First-principles data

Calculations on an interstitial K atom near the interface of a Si4O5N2 layer on Si(001) (0.3 Å into the Si from interface 2, bonded to 1 H + 2 N + 6 O at charge +1, bonded to 1 H + 2 N + 2 O + 2 Si at charge -1) with HISS (remark: one site in one model; includes a wider rearrangement of the stack; its depth differs with its charge; the same calculation in HSE06 missed its lab check) yield a spacing of the (q/q−1) and (q+1/q) charge transition levels, U_eff = ε(q/q−1) − ε(q+1/q), at q = 0 of -2.16 eV.
Calculations on a complex of substitutional P on the N site and substitutional P on the N site in α-GaN (charge +1, spin 1/2, about Cs symmetry, nucleus: N with 4 Ga at 1.92 to 1.96 Å, 3.3 Å from the atom with the most spin, mean of 2 alike) with r2SCAN on HSE06 geometries (remark: this charge is never the stable one; in a test radical the isotropic part was over 25% off the all-electron value) yield an a_iso(¹⁴N) of 9.53 MHz and a nitrogen-14 anisotropic hyperfine parameter (A∥ − a)/2 of 3.27 MHz.
With DFT-r2SCAN, we obtain for substitutional vanadium on the Ir site in intermetallic IrAl (space group #221) a Bader charge on V of 0.47 e, a V site moment, m(V) of 2.23 Bohr magnetons, an Ω_rel of 1.6 Å3, a minimum V-Al distance of 2.61 Å and a minimum V-Ir distance of 2.98 Å.
With TASK on r2SCAN+rVV10 geometries, we obtain for hexagonal 2H-MoSe2 (P63/mmc) with Se sites 1.56% occupied by Cl (5.0×10²⁰ dopants/cm³) (bulk layered crystal, periodic neutral dopants, undoped r2SCAN+rVV10 lattice, site symmetry 3m, no SOC) (remark: not checked against measurements) a calculated host bandgap before doping of 1.223 eV.
With DFT (LDA), we obtain for polar orthorhombic (Pca21) ZrO2 with Sc on 12.5% of the cation sites and W on 6.25% of the cation sites (stress-free, one quasi-random Zr26Sc4W2O64 cell, single domain, axis 1 the long one and 3 along the polarization as counted from fluorite) (remark: not checked against measurements) a piezoelectric coefficient e33 of -1.92 C m⁻², a piezoelectric coefficient e31 of -1.74 C m⁻², a piezoelectric coefficient e32 of -1.90 C m⁻², a piezoelectric coefficient e15 of -0.29 C m⁻² and a piezoelectric coefficient e24 of 0.73 C m⁻².
Calculations on the O atom (of those within 4 Å) whose 1s level changes most at an O vacancy (charge +2) in In2O3 in the amorphous phase with LAK with a full core hole on r2SCAN geometries (remark: such values missed their lab check; a learned potential made the glass; some sites aren't minima in HSE06; some sites include a lasting rearrangement of the glass) yield an E_centroid (O K-edge XAS, 528–548 eV, 1 eV broadening, calibrated to expt. ZnO peak, avg. of 29 sites) of 538.12 eV, a lowest of 29 site-resolved oxygen K-edge absorption centroids (taken from 528 to 548 eV, spectra broadened by 1 eV and calibrated to the experimental ZnO peak) of 537.75 eV, an O K-edge absorption centroid (528–548 eV, 1 eV broadening, calibrated to the measured ZnO peak, maximum over 29 sites) of 538.66 eV, a dispersion (1 s.d.) of oxygen K-edge X-ray absorption centroids across 29 sites of 0.23 eV, an O K-edge XAS centroid (528–548 eV, 1 eV broadening, calibrated to the measured ZnO peak, averaged over the 17 O sites bonded to 3 In) of 538.17 eV and an O K-edge XAS centroid (528–548 eV, 1 eV broadening, calibrated to the measured ZnO peak, averaged over the 11 O sites bonded to 4 In) of 538.06 eV.
Calculations on Ru_2 on low-temperature (α) cristobalite SiO2(101), 4.9 Cl·nm⁻² (lowest-energy geometry found, no chemical reaction with the support) with HSE06+D3(BJ)//r2SCAN+rVV10 (remark: the same calculation in r2SCAN+rVV10 missed its lab check; rests on an intact structure that is metastable against reacting with the surface; the flat form may be barely stable, or a saddle; its magnetic state differs between methods) yield a per-atom atomization energy of the supported cluster, to free atoms and the bare surface of 1.40 eV.
Calculations on the etch step H2O2(g) → H2O (near the surface, with no covalent bond to it) + O (on the site's own Si and its neighbour Si), with the surface's Si-Si parted (the first reaction of H2O2 near the Si-Si back bond of (*Si)(*SiH)SiF2; once the site has reacted with 1 HF) on hydrogen-terminated silicon (110) with one Si-H bond per top-layer atom (simulation cell of 1.25 nm²) with HSE06-D3(BJ)//r2SCAN+rVV10 (remark: not checked against measurements) yield an adsorption energy E_ads before reaction (negative = exothermic) of -0.28 eV and a product energy relative to the separated reactants of -5.47 eV.
With LAK with a full core hole on r2SCAN geometries, we obtain for an O atom (neighbours In at 2.17 Å (which has 5 O), In at 2.21 Å (6 O), In at 2.21 Å (5 O), In at 2.23 Å (6 O)) in a-InGaZnO (In:Ga:Zn = 2:3:1) (quenched structure 7, no defects, broadening of 1 eV, energy axis shifted so the ZnO peak matches experiment) (remark: such values missed their lab check; a learned potential made the glass) a rising-edge energy at 0.25 Mb in the O K-edge absorption spectrum of 531.40 eV, an O K-edge XAS centroid (528–548 eV) of 538.57 eV, an O K-edge NEXAFS peak position (1st of 3) of 532.5 eV, a position of the 2nd of 3 oxygen K-edge absorption peaks of 535.4 eV and an energy of the 3rd of 3 peaks in the O K-edge XAS spectrum of 540.1 eV.
With DFT-PBEsol, we obtain for the band of the Mo-O stretch of O bonded to Hf and Mo (one mode per cell) at the reacting site before the step O-H* + O-MoO2Cl* → (O)2MoO2* + HCl (earlier: MoO2Cl2 binds at O-H and loses Cl as HCl) on (001) facet of monoclinic HfO2 hydroxylated to 7.6 bridging OH sites per nm² (in-plane cell area of 1.1 nm²) (remark: not checked against measurements; rough, from few k-points) a per-cell infrared absorption intensity summed over x and y in the surface plane of 350 km/mol.
Calculations on interstitial Zr in ZrSi2 (space group Cmcm) with DFT-r2SCAN (remark: this method missed its lab check on diffusion in compounds; a lower path may exist; the path runs obliquely to this direction) yield an Em along c of 0.63 eV.
With PBEsol on HSE06 geometries, we obtain for substitutional Co on the Ti site in rutile TiO2 (charge 0, spin 1/2, about C1 symmetry, nucleus: O with 3 Ti at 1.94 to 1.96 Å, 4.05 Å from the atom with the most spin) (remark: a lower, rearranged state exists) an isotropic ¹⁷O hyperfine constant A_iso of -0.26 MHz, an anisotropic part b of the ¹⁷O hyperfine interaction (A∥ = a_iso + 2b) of -0.94 MHz, a ¹⁷O nuclear quadrupole coupling e²Qq/h of 1.09 MHz and a spin density integrated over the atom's Voronoi cell of 0.005 electrons.
With HISS, we obtain for a complex of substitutional Zr on the Ga site and the O vacancy in beta-Ga2O3 (space group #12) (6 O around the Ga site (mean 2.00 Å) and 3 Ga around the O site (mean 1.87 Å), M = 0 μ_B for charge +1, 1 μ_B for charge 0) (remark: the pair isn't bound at some charges; the host also self-traps holes; such values missed their lab check) an Eem for hole capture at q = 0 (vertical, if radiative) of 3.50 eV.
Calculations on inward transport of carbon atoms at the (10-11)-oriented ruthenium surface (1.5 C nm⁻², initial state: lowest-energy site ≤ 2.15 Å deep, final state: lowest-energy site 2.15–4.3 Å deep) with r2SCAN+rVV10 on rescaled rev-vdW-DF2 geometries (remark: not checked against measurements; not the effective barrier, as the route passes a lower minimum that would trap the atom) yield an energy of the saddle point relative to the starting site, without zero-point energy of 2.12 eV.
Calculations on the reaction Sn* + 2 Al(C2H5)3(g) → [2 Al in Sn's place, with 2 C2H5 adsorbed]* + Sn(C2H5)4(g) at a top Sn atom (originally bonded to 5 O) on adsorbate-free rutile-type SnO2(110) (surface area of 1.29 nm² per cell) with RPBE//r2SCAN+rVV10 (remark: not checked against measurements; a state may be metastable; sensitive to the slab's thickness) yield a ΔE of the conversion reaction of -6.38 eV.
Calculations on the reaction Zr* + 4 F* + 4 HNMe2(g) → Zr vacancy + Zr(NMe2)4(g) + 4 HF(g) at a top Zr atom (originally bonded to 6 F; already out on the surface, 6.4 Å from its lattice site) on fluorinated monoclinic ZrO2(-111), with 18.0 F per nm² (in a rebuilt form of the surface, 1.33 nm² cell) with ωB97M-V//r2SCAN+rVV10 (remark: r2SCAN+rVV10 missed its lab check on which materials etch; the surface has many rebuilt forms, and lower ones may exist; the surface is metastable, as it has a lower form) yield an energy of the overall reaction per atom removed of 7.46 eV.